Computed values

Formula; Space group; Theory; Remark; Result; expt.
As4Cs2Mn7Te2; Cmm2, No. 35; r2SCAN+rVV10; the magnetic order is undecided; "largest atomic magnetic moment 4.14 Bohr magnetons; μ0M 0.15 T"; -
I2La6N2Te; C2/m, No. 12; r2SCAN+rVV10; -; magnetization M 0.00 μB per atom; -
V3Al; Fm-3m; hybrid DFT (HSE06); -; electronic band gap at the HSE06 level 0.89 eV; V3Al (phase not stated): band gap 0 eV (a metal, no gap)
B6Mo2U; Immm, No. 71; DFT (r2SCAN); -; ΔHf -0.51 eV atom⁻¹; -
iron(III) oxide bromide; Pmmn, No. 59; r2SCAN+U; -; "calculated density 4.47 g cm⁻³; energy relative to competing phases 11 meV per atom"; -
Gd2NiSi2; Cmcm, No. 63; DFT (r2SCAN); -; "calculated density 7.05 g cm⁻³; energy relative to competing phases 20 meV per atom; energy of cohesion 5.20 eV atom⁻¹; total DOS at the Fermi energy 0.65 per eV per atom"; -
caesium copper trichloride; P63, No. 173; r2SCAN+rVV10; -; "largest atomic magnetic moment 0.54 Bohr magnetons; μ0M 0.00 T; energy change from FM to the most stable non-FM ordering -13 meV per magnetic atom"; CsCuCl3 (phase not stated): ordered moment 0.58 μB (for Cu, 4.2 K, neutron diffraction)
BiCdClO2; P21/m, No. 11; r2SCAN+rVV10; -; ΔHf -1.44 eV atom⁻¹; -